PBE0-D3(BJ)//ωB97X-D3(BJ) gives the gas-phase dissociation Zn(allyl)Me → ZnMe + allyl (remark: not checked against measurements) a BDE at 0 K of 2.31 eV.
PBE0-D3(BJ)//ωB97X-D3(BJ) gives the gas-phase dissociation ZnMeBr → ZnMe + Br (remark: not checked against measurements) a BDE at 0 K of 4.09 eV.
CCSD(T)//ωB97X-D3(BJ) gives the gas-phase dissociation P(tBu) → P + tBu (remark: not checked against measurements) a BDE at 0 K of 2.37 eV.
PBE0-D3(BJ)//ωB97X-D3(BJ) gives the gas-phase dissociation SeCl(SH) → SeCl + SH (remark: not checked against measurements) a BDE at 0 K of 2.44 eV.
B2GP-PLYP-D3(BJ)//ωB97X-D3(BJ) predicts that HfF(NH$_{3}$) → HfF + NH$_{3}$ (gas phase) (remark: not checked against measurements) has a BDE at 0 K of 0.96 eV.
ωB97M-V//ωB97X-D3(BJ) predicts that the gas-phase dissociation Ti(OiPr) → Ti + OiPr (remark: not checked against measurements; a ground state's spin is unsure) has a BDE at 0 K of 3.87 eV.
B2GP-PLYP-D3(BJ)//ωB97X-D3(BJ) predicts that the gas-phase dissociation Ti(NMe2)(OH)3 → Ti(OH)3 + NMe2 (remark: not checked against measurements) has a BDE at 0 K of 3.14 eV.
B2GP-PLYP-D3(BJ)//ωB97X-D3(BJ) predicts that the gas-phase dissociation SiCl3(OH) → SiCl3 + OH (remark: not checked against measurements) has a BDE at 0 K of 5.46 eV.
r²SCAN-D4//ωB97X-D3(BJ) gives the gas-phase dissociation BCl2(OtBu) → BCl2 + OtBu (remark: not checked against measurements) a BDE at 0 K of 5.46 eV.
r²SCAN-D4//ωB97X-D3(BJ) gives the gas-phase dissociation RuO2H → RuO2 + H (remark: not checked against measurements) a BDE at 0 K of 3.06 eV.
CCSD(T)//ωB97X-D3(BJ) gives the gas-phase dissociation HMe-amd → CH3NHCNCH3 + CH3 (parent molecule: N,N'-dimethylacetamidine) (remark: not checked against measurements) a BDE at 0 K of 3.80 eV.
PBE0-D3(BJ)//ωB97X-D3(BJ) gives the gas-phase dissociation TaMeCl4 → TaCl4 + CH3 (remark: not checked against measurements) a BDE at 0 K of 2.32 eV.
ωB97M-V//ωB97X-D3(BJ) gives the gas-phase dissociation ClF4 → ClF3 + F (remark: not checked against measurements) a BDE at 0 K of 0.52 eV.
r²SCAN-D4//ωB97X-D3(BJ) gives Te(CF$_{3}$)$_{2}$ → Te(CF$_{3}$) + CF$_{3}$ (gas phase) (remark: not checked against measurements) a BDE at 0 K of 2.04 eV.
B2GP-PLYP-D3(BJ)//ωB97X-D3(BJ) predicts that the gas-phase dissociation IrFCl → IrF + Cl (remark: not checked against measurements; includes a large, rough spin-orbit shift) has a BDE at 0 K of 4.06 eV.
CCSD(T)//ωB97X-D3(BJ) predicts that the gas-phase dissociation Zn(SMe)2 → Zn(SMe) + SMe (remark: not checked against measurements) has a BDE at 0 K of 3.39 eV.
B2GP-PLYP-D3(BJ)//ωB97X-D3(BJ) gives the dissociation of SbCl$_{2}$I into SbCl$_{2}$ and I in the gas phase (remark: not checked against measurements) a BDE at 0 K of 2.17 eV.
ωB97M-V//ωB97X-D3(BJ) predicts that GaH(OH)$_{2}$ → GaH(OH) + OH (gas phase) (remark: not checked against measurements) has a BDE at 0 K of 4.43 eV.
CCSD(T)//ωB97X-D3(BJ) gives the dissociation of BFI$_{2}$ into BFI and I in the gas phase (remark: not checked against measurements) a BDE at 0 K of 3.32 eV.
B2GP-PLYP-D3(BJ)//ωB97X-D3(BJ) predicts that the dissociation of SeF$_{5}$ into SeF$_{4}$ and F in the gas phase (remark: not checked against measurements) has a BDE at 0 K of 1.16 eV.
PBE0-D3(BJ)//ωB97X-D3(BJ) gives the dissociation of InFCl into InF and Cl in the gas phase (remark: not checked against measurements) a BDE at 0 K of 1.80 eV.
ωB97M-V//ωB97X-D3(BJ) gives the gas-phase dissociation Se(vinyl)Cl → Se(vinyl) + Cl (remark: not checked against measurements) a BDE at 0 K of 2.53 eV.
CCSD(T)//ωB97X-D3(BJ) gives the dissociation of C$_{2}$F$_{5}$Br into C$_{2}$F$_{5}$ and Br in the gas phase (parent molecule: bromopentafluoroethane) (remark: not checked against measurements) a BDE at 0 K of 2.91 eV.
ωB97M-V//ωB97X-D3(BJ) gives the dissociation of HOCO into C(OH) and O in the gas phase (parent molecule: hydroxyformyl radical) (remark: not checked against measurements) a BDE at 0 K of 6.56 eV.